DFT results

- β-Si3N4(0001) with 6.0 NH2 and 6.0 NH per nm², surface N atom (bonded to 2 H and Si, and to B of the adsorbate; donating 2 H bonds to N; 0.1 Å below the adsorbate-free surface's top heavy atom) beside intact adsorbed BCl3, coverage 0.67 per nm²: r²SCAN ΔSCF on r²SCAN+rVV10 geometries (remark: its lab check passed, but had no case like this) binding energy E$_b$ of the nitrogen 1s level with respect to the vacuum level of the surface without adsorbates (calibrated to one measured line) 403.49 eV, N 1s CLS relative to the substrate component 3.07 eV, N 1s core-level shift excluding final-state screening, relative to the same line of the substrate 2.38 eV, ΔBE_final(N 1s) vs. substrate peak 0.69 eV
- α-cristobalite SiO$_2$(101) surface with 4.9 single silanol groups per nm², N atom (in C6H19HfN4; bonded to H, N and Hf; accepting an H bond from O) of the adsorbed product of the step O-Hf(NEtMe)3* + N2H4 → O-Hf(NEtMe)2(NHNH2)* + HNEtMe (earlier: Hf(NEtMe)4 binds at O-H and loses NEtMe as HNEtMe), 0.61 nm⁻² coverage: PBEsol ΔSCF on r²SCAN+rVV10 geometries (remark: its lab check passed, but had no case like this; the product may have lower forms) binding energy E$_b$ of the nitrogen 1s level with respect to the vacuum level of the surface without adsorbates (calibrated to one measured line) 404.58 eV